[SevenNet-0 (machine-learned potential)] MnFeCo3Ni3 (R-3m): G_Hill = 46.53 GPa, polycrystalline Young's modulus (Hill) = 124.6 GPa, elastic modulus C11 = 213.7 GPa, elastic modulus C12 = 107.0 GPa, elastic modulus C13 = 80.74 GPa, elastic modulus C33 = 196.9 GPa
[PET-OMat-S (machine-learned potential)] Mn2SbPb (P-6m2): G_Hill = 29.93 GPa, polycrystalline Young's modulus (Hill) = 75.82 GPa, elastic modulus C11 = 86.02 GPa, elastic modulus C12 = 46.90 GPa, elastic modulus C13 = 36.11 GPa, elastic modulus C33 = 78.91 GPa
[MACE-MPA-0 (machine-learned potential)] PrN (Fm3̄m): G_Hill = 93.78 GPa, polycrystalline Young's modulus (Hill) = 231.1 GPa, elastic modulus C11 = 264.5 GPa, elastic modulus C12 = 83.37 GPa, elastic modulus C44 = 95.99 GPa, Poisson's ratio (Voigt–Reuss–Hill average) = 0.232
[MACE-MPA-0 (machine-learned potential)] Co₄B₃ (C2/c): G_Hill = 105.0 GPa, polycrystalline Young's modulus (Hill) = 274.2 GPa
[PET-MAD-S 1.6 (machine-learned potential)] WZrSi₄ (F222): G_Hill = 119.2 GPa, polycrystalline Young's modulus (Hill) = 285.7 GPa
[MACE-MPA-0 (machine-learned potential)] Ni₂NbSc (Pm): G_Hill = 30.71 GPa, polycrystalline Young's modulus (Hill) = 85.53 GPa, Poisson's ratio (Voigt–Reuss–Hill average) = 0.393, longitudinal sound speed in the polycrystalline material = 5.022 km s⁻¹, shear sound speed (polycrystalline) = 2.113 km s⁻¹, θ_D^el = 285.9 K
[PET-OMat-S (machine-learned potential)] Ni₃Mn₂CrP₃ (Amm2): G_Hill = 78.74 GPa, polycrystalline Young's modulus (Hill) = 199.4 GPa
[GGA-PBEsol] CdO (P4₂/mnm): G_Hill = 15.06 GPa, polycrystalline Young's modulus (Hill) = 42.91 GPa, elastic modulus C11 = 96.64 GPa, elastic modulus C12 = 83.72 GPa, elastic modulus C13 = 99.86 GPa, elastic modulus C33 = 161.5 GPa
[PET-OMat-S (machine-learned potential)] Al₃Ga₂P₃As₂ (R3m): G_Hill = 44.11 GPa, polycrystalline Young's modulus (Hill) = 110.0 GPa, elastic modulus C11 = 138.9 GPa, elastic modulus C12 = 43.98 GPa, elastic modulus C13 = 34.40 GPa, elastic modulus C33 = 149.5 GPa
[PET-OMAD-S (machine-learned potential)] Mg₂GeSiN₄ (P2₁): G_Hill = 91.45 GPa, polycrystalline Young's modulus (Hill) = 230.8 GPa, Poisson's ratio (Voigt–Reuss–Hill average) = 0.262, longitudinal sound speed in the polycrystalline material = 8.637 km s⁻¹, shear sound speed (polycrystalline) = 4.905 km s⁻¹, θ_D^el = 725.3 K
[MACE-MPA-0 (machine-learned potential)] VSiO₄ (I4₁md): G_Hill = 128.9 GPa, polycrystalline Young's modulus (Hill) = 329.5 GPa, elastic modulus C11 = 442.3 GPa, elastic modulus C12 = 71.59 GPa, elastic modulus C13 = 176.1 GPa, elastic modulus C33 = 545.6 GPa
[LDA] GeSSe (P3m1): G_Hill = 13.85 GPa, polycrystalline Young's modulus (Hill) = 37.30 GPa, elastic modulus C11 = 91.45 GPa, elastic modulus C12 = 61.62 GPa, elastic modulus C13 = 25.24 GPa, elastic modulus C33 = 33.02 GPa
[PET-OMat-S (machine-learned potential)] Ta₂Nb₃V₂C₇ (R3m): G_Hill = 178.0 GPa, polycrystalline Young's modulus (Hill) = 443.2 GPa, elastic modulus C11 = 514.3 GPa, elastic modulus C12 = 168.4 GPa, elastic modulus C13 = 187.7 GPa, elastic modulus C33 = 488.0 GPa
[MACE-MPA-0 (machine-learned potential)] Zr₂CO (P4/mmm): G_Hill = 115.4 GPa, polycrystalline Young's modulus (Hill) = 300.4 GPa, elastic modulus C11 = 401.0 GPa, elastic modulus C12 = 207.8 GPa, elastic modulus C13 = 141.3 GPa, elastic modulus C33 = 487.7 GPa
[LDA] 1T-SnSe₂: G_Hill = 21.66 GPa, polycrystalline Young's modulus (Hill) = 55.92 GPa, elastic modulus C11 = 109.0 GPa, elastic modulus C12 = 33.73 GPa, elastic modulus C13 = 30.00 GPa
[GGA-PBEsol] Li₃As (Fm3̄m): G_Hill = 33.64 GPa, polycrystalline Young's modulus (Hill) = 79.11 GPa, elastic modulus C11 = 59.81 GPa, elastic modulus C12 = 31.09 GPa, elastic modulus C44 = 58.77 GPa
[MACE-MPA-0 (machine-learned potential)] WZr₄HfN₆ (Pm): G_Hill = 115.4 GPa, polycrystalline Young's modulus (Hill) = 302.4 GPa
[MACE-MPA-0 (machine-learned potential)] AlFe₂W (Fm3̄m), with the lattice vectors of NbFe₂Al: G_Hill = 83.71 GPa, polycrystalline Young's modulus (Hill) = 216.6 GPa, elastic modulus C11 = 244.0 GPa, elastic modulus C12 = 140.8 GPa, elastic modulus C44 = 115.8 GPa, Poisson's ratio (Voigt–Reuss–Hill average) = 0.294
[SevenNet-l3i5 (machine-learned potential)] Zn₄TeO₇ (F4̄3m): G_Hill = 32.35 GPa, polycrystalline Young's modulus (Hill) = 89.39 GPa, elastic modulus C11 = 148.0 GPa, elastic modulus C12 = 114.6 GPa, elastic modulus C44 = 50.28 GPa
[r²SCAN] Sn₃SSe₂ (Immm): G_Hill = 30.10 GPa, polycrystalline Young's modulus (Hill) = 76.19 GPa, Poisson's ratio (Voigt–Reuss–Hill average) = 0.266, longitudinal sound speed in the polycrystalline material = 4.057 km s⁻¹, shear sound speed (polycrystalline) = 2.292 km s⁻¹, θ_D^el = 254.9 K
[PET-OMat-S (machine-learned potential)] Au₃PS₃ (R3c): G_Hill = 7.57 GPa, polycrystalline Young's modulus (Hill) = 20.99 GPa, elastic modulus C11 = 41.35 GPa, elastic modulus C12 = 29.88 GPa, elastic modulus C13 = 24.90 GPa, elastic modulus C33 = 37.07 GPa
[MACE-MPA-0+D3(BJ) (machine-learned potential)] In₂GaLaO₆ (R3): G_Hill = 54.26 GPa, polycrystalline Young's modulus (Hill) = 143.7 GPa, elastic modulus C11 = 250.5 GPa, elastic modulus C12 = 132.9 GPa, elastic modulus C13 = 82.40 GPa, elastic modulus C33 = 171.8 GPa
[SevenNet-l3i5+D3(BJ) (machine-learned potential)] GaAlP2 (P3m1), on the lattice of GaAlAs2: G_Hill = 40.44 GPa, polycrystalline Young's modulus (Hill) = 93.30 GPa, elastic modulus C11 = 101.5 GPa, elastic modulus C12 = 20.12 GPa, elastic modulus C13 = 9.99 GPa, elastic modulus C33 = 121.2 GPa
[MACE-MPA-0 (machine-learned potential)] Sn₂ZnCdO₆ (R3): G_Hill = 35.59 GPa, polycrystalline Young's modulus (Hill) = 97.77 GPa, elastic modulus C11 = 248.1 GPa, elastic modulus C12 = 124.5 GPa, elastic modulus C13 = 74.92 GPa, elastic modulus C33 = 162.1 GPa